When the aqueous cleavage of the Si-N bond of Si(NH2)2-NH in the ring Si(NH2)2NH(SiH2NH) (a cluster model of silicon nitride) by water (helped by H3PO4) (3 further explicit waters, etchant at 1 mol/L, associative path) is calculated with PBE0-D3(BJ)/SMD//B3LYP-D4 (remark: this method missed its lab check), the Gibbs energy of the third intermediate relative to the separated reactants (adduct, 25 °C) is -73.4 kJ/mol, the Gibbs energy of the fourth transition state relative to the separated reactants (Si-O forms and H transfer, 25 °C) is -33.4 kJ/mol, the Gibbs energy of the fourth intermediate relative to the separated reactants (adduct, 25 °C) is -109.1 kJ/mol, the Gibbs energy of the fifth transition state relative to the separated reactants (Si-O breaks, 25 °C) is -25.0 kJ/mol, the Gibbs energy of the fifth intermediate relative to the separated reactants (adduct, 25 °C) is -84.1 kJ/mol and the Gibbs energy of the sixth transition state relative to the separated reactants (Si-N breaks, 25 °C) is -73.3 kJ/mol.
We ran ωB97M-V/C-PCM//B3LYP-D4 on hydrolysis of Si(OH)F2–OSiH3 (a cluster mimicking SiO2) at the Si–O bond promoted by HF(aq) (3 additional explicit water molecules, 1 M etchant, associative mechanism) (remark: this method missed its lab check) and found that its Gibbs energy of the third intermediate relative to the separated reactants (adduct, 25 °C) is 54.4 kJ/mol, its Gibbs energy of the fourth transition state relative to the separated reactants (Si-O breaks, 25 °C) is 57.2 kJ/mol and its Gibbs energy of the product complex relative to the separated reactants (25 °C) is 45.7 kJ/mol.
We ran LC-ωPBE-D3(BJ)/SMD//B3LYP-D4 on Si-N bond scission by aqueous H3PO4 in Si(NH2)2F-NHSiH3 (a model cluster for Si3N4) (6 additional explicit water molecules, 1 M etchant, associative mechanism) (remark: this method missed its lab check) and found that its Gibbs energy of the third intermediate relative to the separated reactants (adduct, 25 °C) is -65.5 kJ/mol, its Gibbs energy of the fourth transition state relative to the separated reactants (H transfer, 25 °C) is -69.8 kJ/mol, its Gibbs energy of the fourth intermediate relative to the separated reactants (adduct, 25 °C) is -84.9 kJ/mol, its Gibbs energy of the fifth intermediate relative to the separated reactants (adduct, 25 °C) is -119.2 kJ/mol, its Gibbs energy of the sixth transition state relative to the separated reactants (Si-N breaks, 25 °C) is -79.8 kJ/mol and its Gibbs energy of the product complex relative to the separated reactants (25 °C) is -104.3 kJ/mol.
When the breaking of the Zr-O bond in a cluster model of ZrO2, Zr(OH)3-OZr(OH)3, on reaction with HF2⁻ in the aqueous phase (1 M etchant, 3 more waters treated explicitly, bond from the metal to the incoming group forms first) is calculated with PBE0-D3(BJ)/SMD//B3LYP-D4 (remark: this method missed its lab check; includes the metal's uptake of water; the metal may hold too few waters; forms with a further bridge, which can be much lower, were left out), the Gibbs energy of the third intermediate relative to the separated reactants (with the bond whole and a new group other than water on the metal, 25 °C) is -93.5 kJ/mol, the Gibbs energy of the fourth transition state relative to the separated reactants (2 H transfers, 25 °C) is -60.0 kJ/mol, the Gibbs energy of the fourth intermediate relative to the separated reactants (with the bond whole and a new group other than water on the metal, 25 °C) is -62.3 kJ/mol, the Gibbs energy of the fifth transition state relative to the separated reactants (Zr-O breaks, 25 °C) is -54.4 kJ/mol and the Gibbs energy of the product complex relative to the separated reactants (25 °C) is -75.7 kJ/mol.
When the breaking of the Si-Ge bond in a cluster model of SiGe, SiF3-GeH3, on reaction with HF2⁻ in the aqueous phase (3 additional explicit water molecules, 1 M etchant, associative mechanism) is calculated with PBE0-D3(BJ)/SMD//B3LYP-D4 (remark: this method missed its lab check), the Gibbs energy of the third intermediate relative to the separated reactants (with the bond broken and a new group on the center, 25 °C) is 4.6 kJ/mol and the Gibbs energy of the fourth transition state relative to the separated reactants (2 H transfers, 25 °C) is 6.2 kJ/mol.
When the aqueous cleavage of the Si-N bond of Si(NH2)2F-NHSiH3 (a cluster model of silicon nitride) by water (3 further explicit waters, in pure water, associative path) is calculated with ωB97M-V/SMD//B3LYP-D4 (remark: this method missed its lab check), the Gibbs energy of the third intermediate relative to the separated reactants (adduct, 25 °C) is 27.3 kJ/mol, the Gibbs energy of the fourth intermediate relative to the separated reactants (adduct, 25 °C) is 6.0 kJ/mol and the Gibbs energy of the product complex relative to the separated reactants (25 °C) is -58.1 kJ/mol.
We ran ωB97M-V/SMD//B3LYP-D4 on Si-N bond scission by aqueous H3PO4 in Si(NH2)2F-N(SiH3)2 (a model cluster for Si3N4) (3 additional explicit water molecules, 1 M etchant, associative mechanism) (remark: this method missed its lab check) and found that its Gibbs energy of the third intermediate relative to the separated reactants (adduct, 25 °C) is -57.0 kJ/mol, its Gibbs energy of the fourth intermediate relative to the separated reactants (adduct, 25 °C) is -71.0 kJ/mol, its Gibbs energy of the fifth transition state relative to the separated reactants (2 H transfers, 25 °C) is -24.6 kJ/mol, its Gibbs energy of the fifth intermediate relative to the separated reactants (adduct, 25 °C) is -61.6 kJ/mol, its Gibbs energy of the sixth transition state relative to the separated reactants (Si-N breaks, 25 °C) is -47.3 kJ/mol and its Gibbs energy of the product complex relative to the separated reactants (25 °C) is -78.0 kJ/mol.
We ran LC-ωPBE-D3(BJ)/SMD//B3LYP-D4 on Si nitride Si-N bond cleavage by HF + H3O⁺ (Si(NH2)3-NH2 cluster, water as solvent) (3 additional explicit water molecules, 1 M preassociated etchant, associative pathway) (remark: this method missed its lab check) and found that its Gibbs energy of the third intermediate relative to the separated reactants (adduct, 25 °C) is -124.1 kJ/mol, its Gibbs energy of the fourth intermediate relative to the separated reactants (adduct, 25 °C) is -116.3 kJ/mol, its Gibbs energy of the fourth transition state relative to the separated reactants (Si-F forms, 25 °C) is -90.8 kJ/mol, its Gibbs energy of the fifth intermediate relative to the separated reactants (adduct, 25 °C) is -164.0 kJ/mol, its Gibbs energy of the sixth intermediate relative to the separated reactants (adduct, 25 °C) is -165.3 kJ/mol and its Gibbs energy of the fifth transition state relative to the separated reactants (Si-N breaks, 25 °C) is -130.7 kJ/mol.